Calculated properties

Q: What does PET-OMat-S (machine-learned potential) give for HfZrSi4C6 [Cm]?
A: The compression modulus is 177 GPa.